{"compound": "cubic Pt-Zn compound PtZn7", "space_group": "Fm-3m, #225", "method": "DFT-r2SCAN", "lattice parameter along the a axis [angstrom]": 7.647}
{"compound": "tetragonal Ca2 F2 Te1", "space_group": "I4/mmm, #139", "system": "Ag substitutional on Ca, 1 out of 10", "method": "DFT-r2SCAN", "lattice parameter along the a axis [angstrom]": 3.957, "c-axis lattice parameter [angstrom]": 12.77, "average nearest-neighbor distance at the 4-coordinate dopant site [angstrom]": 2.896, "relative variation of the volume per atom [%]": 2.507}
{"compound": "tetragonal ordered Cd0.25Hg0.75Se", "space_group": "I-42m, #121", "system": "As substitutional on Se, 1 out of 16", "method": "DFT-r2SCAN", "lattice parameter along the a axis [angstrom]": 6.167, "c-axis lattice parameter [angstrom]": 12.34, "average nearest-neighbor distance at the 4-coordinate dopant site [angstrom]": 2.575, "relative variation of the volume per atom [%]": -0.349}
{"compound": "cubic Pt-In compound PtIn2", "space_group": "Fm-3m, #225", "system": "Hf substitutional on Pt, 1 out of 8", "method": "DFT-r2SCAN", "lattice parameter along the a axis [angstrom]": 6.473, "average nearest-neighbor distance at the 8-coordinate dopant site [angstrom]": 2.936, "relative variation of the volume per atom [%]": 3.284}